Simulation summary

## Rb4NiO4 (C2/m), neutral Rb vacancy (4-fold site), 36-atom cell
PBEsol results
mean outward shift of the defect site's first shell of neighbours: 0.127 Å
largest shift of a host atom: 0.507 Å

## titanium copper antimonide (TiCuSb) (I4/mmm, No. 139), (0 0 1) face, 13.4-Å-thick slab
HSE06 results
theoretical band gap: 0.00 eV

## Rh-Cu compound RhCu (I41/amd, No. 141)
rev-vdW-DF2 results
density of states within about 0.4 eV of the Fermi level: 1.175 states/eV per atom

## Y-Ag-Al compound YAg2Al (Fm-3m, No. 225), Au atom occupying an Ag lattice site (AuAg), 1 of 32 replaced
HSE06 results
substitution energy: -0.84 eV

## Mo3Ir (Pm-3n), Ta substituting for Mo, 8.33% Ta
PBEsol results
density of states within about 0.4 eV of the Fermi level: 1.056 states/eV per atom

## Zr4AgZn (P4/mmm)
r2SCAN+SOC results
volume: 20.8 Å³ per atom

## Mn-Al compound Mn2Al (I4/mmm, No. 139), (1 1 0) face, 9.7-Å-thick slab
r2SCAN results
density of states within about 0.2 eV of the Fermi level: 0.821 states/eV per atom

## α-titanium(III) chloride, nanosheet, thickness 1 layer
r2SCAN+rVV10 results
theoretical band gap: 0.56 eV